formula & symmetry & method & remark & energy of mixing from In2Ga4P3As3 and In2Al4P3As3 in the P1 structure [meV/atom] \\
\hline
In$_{2}$Al$_{3}$GaP$_{3}$As$_{3}$ & No. 1 & LDA & doubtful: it includes the strain energy of another functional's geometry & 3.529 \\